formula	symmetry	system	method	remark	result
Cu2SiTe3	Cmc2_1	-	DFT-HSE06	-	theoretical band gap 0.83 eV
beta-V2O5	P21/m	+2.4% biaxial strain in the (001) plane	optB88-vdW	-	strain energy per atom 9.383 meV atom⁻¹; ⟨σ_∥⟩ (tension positive) 5.351 GPa
Cs2K2Mg4SbAs3	I4mm	-	DFT-r2SCAN	-	volume 30.9 Å^3/atom
MgPtGa3	I4mm	-	DFT-HSE06	-	D(E) averaged from about 0.2 eV below to about 0.2 eV above E_F 0.254 states/eV per atom
Cd3In2GaP3Se3	Cm	biaxially strained by +0.8% in the (010) plane	DFT-PBEsol	without LO-TO splitting	highest Γ-point phonon frequency 340 cm⁻¹
Cd2SrS3	Immm	-	DFT-PBEsol	without LO-TO splitting	highest Γ-point phonon frequency 280 cm⁻¹
CaPbSO6	P312	-	DFT-HSE06	-	theoretical band gap 3.36 eV
Hf4BN3	Pm-3m	-	RPA@r²SCAN	-	ΔE_f -1.55 eV atom⁻¹